Crystal & Symmetry & System & Theory & Remark & Result \\
\hline
Al3Nb & I4/mmm & interstitial F, D022 structure & LAK + defect scattering theory & not checked against measurements; only the initial slope, as a whole at.% may add far less; may not be converged with the cell's size & residual resistivity in the dilute limit (averaged over directions) 39.0 μΩ cm per at.% \\
SiH(ads) on TaSi2(10-12) with Si termination & - & - & r²SCAN+rVV10//rev-vdW-DF2 & the same calculation in rev-vdW-DF2 missed its lab check & formation energy (against SiH4(g) and H2(g)) -0.73 eV \\
the reaction acac* + H2O* → Hacac* + OH* on Ni(111) & - & Hacac: acetylacetone (enol), acac: acetylacetonate & optB88-vdW//rev-vdW-DF2 & the same calculation in rev-vdW-DF2 missed its lab check & activation barrier from the separately adsorbed reactants 0.22 eV \\
wurtzite ZnO & P63mc & In on Zn's site, charge +1, no free-carrier scattering, 1e20 defects/cm³ & PBEsol (partly with r²SCAN force constants) + T-matrix and Boltzmann transport & the same calculation in r2SCAN missed its lab check on dopants that give free carriers & mean phonon-defect scattering rate from the mass change alone (1.5 THz) 0.86 ns⁻¹; mean phonon-defect scattering rate from the mass change alone (2 THz) 4.8 ns⁻¹; mean phonon-defect scattering rate from the mass change alone (3 THz) 19 ns⁻¹; mean phonon-defect scattering rate from the mass change alone (4 THz) 13 ns⁻¹ \\
one Cu adatom on the Ru(0001) surface biaxially compressed by 3% & - & - & transition-state theory on RPBE with r²SCAN+rVV10's prefactor & not checked against measurements; only a scale, as the barrier is under 3 kT & rate per path of hopping in the easiest direction (100 °C) 1.3e+11 s⁻¹; rate per path of hopping in the easiest direction (250 °C) 2.7e+11 s⁻¹; rate per path of hopping in the easiest direction (400 °C) 4.2e+11 s⁻¹ \\
gaseous InF2Cl & - & name: chlorodifluoroindium & binary-encounter-Bethe (BEB) theory on Hartree-Fock orbitals with an ωB97M-V threshold & not checked against measurements & total electron-impact ionization cross section at 15 eV 0.356 Å²; total electron-impact ionization cross section at 20 eV 1.76 Å²; total electron-impact ionization cross section at 30 eV 4.14 Å²; total electron-impact ionization cross section at 50 eV 6.71 Å²; total electron-impact ionization cross section at 70 eV 7.67 Å²; total electron-impact ionization cross section at 100 eV 7.98 Å² \\
β-Si3N4 (0001) with surface densities of 6.0 nm⁻² for NH2 and 6.0 nm⁻² for NH & - & N atom (in ClH4HfN2; bonded to 2 H and Hf; one of 2 alike) of the adsorbed product of the step N-HfCl2(NH2)* + NH3 → N-HfCl(NH2)2* + HCl (earlier: HfCl4 binds at N-H and loses Cl as HCl, then NH3 replaces the grafted group's Cl with NH2, releasing HCl), at a coverage of 0.67/nm² & HSE06 ΔSCF on r²SCAN+rVV10 geometries & its lab check passed, but had no case like this; the product may have lower forms & core-level N 1s binding energy (from the vacuum level of the adsorbate-free surface, calibrated to one measured line) 400.80 eV; core-level N 1s binding-energy shift (relative to the substrate's own line) 0.36 eV \\
amorphous In-Ga-Zn-O (In:Ga:Zn = 1:3:6) & - & metal with the most spin at interstitial H (charge 0; with a neutral H atom or a hole on O) & DFT-r2SCAN & a learned potential made the glass; the isotropic part lacks core polarization; such forms are almost never the stable ones; some sites aren't minima in HSE06; most sites ionize in HSE06 & isotropic ⁶⁷Zn hyperfine coupling (mean over 10 sites where that is Zn) -44.0 MHz; isotropic ⁶⁷Zn hyperfine coupling (lowest of 10 sites where that is Zn) -60.0 MHz; isotropic ⁶⁷Zn hyperfine coupling (highest of 10 sites where that is Zn) -19.0 MHz; scatter (1σ) of the isotropic ⁶⁷Zn hyperfine coupling (over 10 sites where that is Zn) 15 MHz; isotropic ⁶⁷Zn hyperfine coupling (mean over the 3 sites where it's bonded to 3 O and 1 H) -48.0 MHz; isotropic ⁶⁷Zn hyperfine coupling (mean over the 5 sites where it's bonded to 4 O and 1 H) -52.0 MHz \\
baddeleyite-type HfO2 & - & nickel at the hafnium position, charge +2, spin 1, about C1 symmetry, nucleus: Ni with 6 O at 1.84 to 2.01 Å, part of the defect, 1.94 Å from the atom with the most spin & PBEsol on HSE06 geometries & transition-metal guests' couplings missed their lab check; a lower, rearranged state exists; the orbital term is left out, and may be large & axial ⁶¹Ni hyperfine coupling b (A∥ = a + 2b) 1.52 MHz \\
methylated amorphous SiO2 with 2.8 × 10¹⁴ Si-CH3/cm² and 1.4 × 10¹⁴ OH/cm² (SiOCH model) & - & reaction O-H* + Mo(C6H6)2 → O-Mo(C6H6)(C6H6·H)*, A = 1.45 nm², P = 10 Pa & transition-state theory on HSE06-D3(BJ)//r²SCAN+rVV10 & r2SCAN+rVV10 missed its lab check on sticking probabilities; a lower path may exist; one patch of a glass that a learned potential made; the slab may have a lower form & Arrhenius activation energy of the reaction from the adsorbed state (250 °C) 1.50 eV; log10 of the rate constant of the reaction from the adsorbed state in s⁻¹ (250 °C) -2.3; log10 of the reverse rate constant in s⁻¹ (250 °C) 3.0 \\
the reaction Ti(NH3)I3* → TiI3* + NH3* on N/Ti-terminated TiN(100) & - & - & optB88-vdW//rev-vdW-DF2 & this method puts whole depositions too far uphill & reaction energy (each species adsorbed separately) 0.24 eV \\
CH3C on Si/Ti-terminated Ti5Si3(0001) & - & - & rev-vdW-DF2 & the program warned about an electronic state & net Bader charge on the adsorbate -1.23 e; work function change on adsorption (one adsorbate per 1.44 nm²) -0.21 eV; highest harmonic wavenumber of the adsorbate 2981 cm-1 \\
gas-phase reaction MnBr(CO)5 → MnBr(CO)4 + CO & - & - & a collision-limit estimate on ωB97M(2)//PBE0-D3(BJ) & not checked against measurements & log10 of an upper bound on the high-pressure rate constant in s⁻¹ (200 °C) 3.4; log10 of an upper bound on the high-pressure rate constant in s⁻¹ (300 °C) 6.0; log10 of an upper bound on the high-pressure rate constant in s⁻¹ (400 °C) 7.9 \\
a-In-Ga-O (cation ratio In:Ga = 2:1) & - & O atom (neighbours Ga at 1.89 Å (which has 4 O), In at 2.07 Å (4 O), In at 2.13 Å (5 O); 2.08 Å from the defect) at an O vacancy holding one H (charge +1; as H on metal; the missing O was bonded to 3 In and 1 Ga; nearest metals In at 2.1 Å, Ga at 2.1 Å, In at 2.4 Å, In at 2.6 Å and In at 3.3 Å) & DFT-r2SCAN & not checked against measurements; a learned potential made the glass; without the cell's charged background, about 0.2 eV higher per unit of positive charge; with the core hole its sign may differ & initial-state O 1s binding-energy shift (relative to its element's mean in the defect-free film) 0.43 eV; initial-state O 1s binding-energy shift (relative to the same atom without the defect) 0.68 eV \\
the gas-phase dissociation HfEt(NMe2)3 → Hf(NMe2)3 + C2H5 & - & - & r²SCAN-D4//ωB97X-D3(BJ) & not checked against measurements & bond dissociation energy at 0 K 2.94 eV \\
Mo(110) with adsorbed SiH(CH3)3 & - & - & r²SCAN+rVV10//rev-vdW-DF2 & the same calculation in rev-vdW-DF2 missed its lab check on binding energies; some starts fell apart, so it may be short-lived & harmonic free energy of adsorption at 10 Pa (200 °C) 0.58 eV; harmonic free energy of adsorption at 10 Pa (300 °C) 0.81 eV; harmonic free energy of adsorption at 10 Pa (400 °C) 1.03 eV \\